First-principles data

According to r²SCAN+rVV10, LaMgAgP2 (space group P3m1) has a mean atomic volume of 22 Å³ per atom.